Al3GaPAsSb2 [Amm2] was studied in r2SCAN+D4, where its mean electron effective mass equals 0.14 m_e.
Within DFT-PBEsol, ordered Cs0.5Rb0.5NaSe [P4mm] is found to have a mean electron effective mass of 0.24 m_e.
BaPtSe6 [P-1] was studied in MS2 (remark: doubtful), where its mean electron effective mass equals 0.50 m_e.
Within r2SCAN+SOC, MgCd2BeSSe3 [Pm] is found to have a mean electron effective mass of 0.18 m_e.
SrZnNBr [R-3m] was studied in r2SCAN+D3(BJ), where its mean electron effective mass equals 0.20 m_e.
CaLa2O4 [Fd-3m] was studied in r2SCAN+D3(BJ), where its mean electron effective mass equals 0.89 m_e.
ordered Sc0.2Ga0.4Al0.4N [R3m] was studied in AM05, where its mean electron effective mass equals 0.24 m_e.
Mg3SSe2 [P3m1] was studied in DFT-PBEsol, where its mean electron effective mass equals 0.21 m_e.
Zn2Al2O5 [Ima2] was studied in r2SCAN+D3(BJ), where its mean electron effective mass equals 0.34 m_e.
Within OFR2, RbKAuAs [Amm2] is found to have a mean electron effective mass of 0.32 m_e.
Within DFT-r2SCAN, ordered SrSe0.75Te0.25 [I4/mmm] (remark: doubtful) is found to have a mean electron effective mass of 0.38 m_e.
YTaN2O [Fmm2] was studied in TASK, where its mean electron effective mass equals 0.47 m_e.
Within r2SCAN+SOC, LuScS2F2 [Imma] is found to have a mean electron effective mass of 0.47 m_e.
ordered Zn0.5Cd0.5I2 [P2221] was studied in DFT-r2SCAN, where its mean electron effective mass equals 0.39 m_e.
K4AgCl5 [R-3m] was studied in r2SCAN+D3(BJ)-ATM, where its mean electron effective mass equals 0.65 m_e.
InGaS2Se [Cm] was studied in DFT-PBEsol (remark: doubtful: the gap is so narrow that the bands may be inverted), where its mean electron effective mass equals 0.14 m_e.
Within HLE17, Pb3ZnSTe3 [R3m] is found to have a mean electron effective mass of 0.20 m_e.
Cs2KH6N3 [Cm] was studied in mTASK, where its mean electron effective mass equals 0.51 m_e.
lithium orthoniobate [Imm2] was studied in DFT-r2SCAN, where its mean electron effective mass equals 0.70 m_e.
Within DFT-r2SCAN, ordered Sr0.8Ba0.2O [I4/mmm] (remark: doubtful) is found to have a mean electron effective mass of 0.53 m_e.
phosphorus pentaselenide [Fdd2] was studied in DFT-PBEsol, where its mean electron effective mass equals 0.58 m_e.
Sr2PCl [R-3m] was studied in optB88-vdW, where its mean electron effective mass equals 0.30 m_e.
ordered AgBr0.25Cl0.75 [Amm2] was studied in DFT (LDA), where its mean electron effective mass equals 0.22 m_e.
Within DFT-PBEsol, ordered In1.25Ga0.25Al0.5O3 [P1] is found to have a mean electron effective mass of 0.22 m_e.
CsKAuBi [Ama2] was studied in DFT-PBEsol, where its mean electron effective mass equals 0.21 m_e.
Within DFT-PBEsol, YGaO3 [Pcca] is found to have a mean electron effective mass of 0.37 m_e.
Within DFT-r2SCAN, Sn7PbO12 [P1] is found to have a mean electron effective mass of 0.97 m_e.
Within TASK, GaScGe2O7 [C2] is found to have a mean electron effective mass of 0.44 m_e.
Within DFT-PBEsol, CuNb2O6 [P-1] (remark: not the ground state; doubtful) is found to have a mean electron effective mass of 2.17 m_e.
FrZnI3 [P63/mmc] was studied in optB88-vdW, where its mean electron effective mass equals 0.60 m_e.
Na2BaSrP2 [P-4m2] was studied in DFT-r2SCAN, where its mean electron effective mass equals 0.25 m_e.
Within r2SCAN+rVV10, ordered Hg0.2Zn0.8S0.2Se0.8 [I-4m2] is found to have a mean electron effective mass of 0.11 m_e.